First-principles data

- 4H-SiC (P63mc), Cu on C's site, 4H polytype, quasi-cubic (k) C site, neutral, 3 unpaired electrons, 1e20 defects/cm³, averaged over directions: r2SCAN + T-matrix and Boltzmann transport (remark: this method missed its lab check; leaves out scattering by the defect's spin or reorientation) lattice thermal conductivity at 300 K (with only the defect's mass change) 217 W/(m K), lattice thermal conductivity at 300 K (with only the defect's force-constant change) 235 W/(m K)